cubic AgSnSb [F-43m, No. 216] was studied in vdW-DF2, where its volume equals 30.4 Å³/atom.
Within r2SCAN, hexagonal CsY2TlSe4 [P-6m2, No. 187] is found to have a lowest optical phonon at the zone centre (negative if imaginary) of 35.52 cm⁻¹, a mean electronic relative permittivity of 5.929, a long-wavelength refractive index (mean over directions) of 2.435 and a birefringence (extraordinary less ordinary index) of -0.075.
Within HSE06, cubic BaSrCaFeS6 [F-43m, No. 216] is found to have a theoretical band gap of 0.00 eV.
Ta2Si [P63/mmc] was studied in r2SCAN, where its density of states within about 0.2 eV of the Fermi level equals 0.684 states/eV per atom, its Drude plasma energy (mean over directions) equals 5.104 eV, its Drude plasma energy (in the basal plane) equals 5.028 eV, its Drude plasma energy (along c) equals 5.253 eV, its resistivity times mean free path, ρλ (mean over directions) equals 9.728 10⁻¹⁶ Ω m² and its resistivity times mean free path, ρλ (in the basal plane) equals 9.349 10⁻¹⁶ Ω m².